Simulation summary

Within r²SCAN+rVV10 shifted to the HSE06 gap, orthorhombic AlBa2LaS5 in Cmc21 is found to have a refractive index at long wavelengths of 2.22, an electronic permittivity of 4.95, a refractive index at 589 nm of 2.32, a birefringence at long wavelengths of 0.044, a birefringence at 589 nm of 0.050 and a Abbe number of 17.

tetragonal CaRh3Ta2 in P4/mmm was studied in r²SCAN, where its colour CIELAB (L*) equals 74, its colour CIELAB (a*) equals 2, its colour CIELAB (b*) equals 2 and its colour CIELAB (C*) equals 3.

tetragonal Ga2I8InTl in I-4m2 was studied in r²SCAN+rVV10, where its mean Bader basin volume (Tl) equals 31.2 Å³, its mean Bader basin volume (In) equals 29.7 Å³, its mean Bader basin volume (Ga) equals 15.4 Å³ and its mean Bader basin volume (I) equals 51.7 Å³.

Within r²SCAN, orthorhombic AlHfZn2Zr in Amm2 is found to have a permittivity at 633 nm (ε1) of -0.72 and a permittivity at 633 nm (ε2) of 19.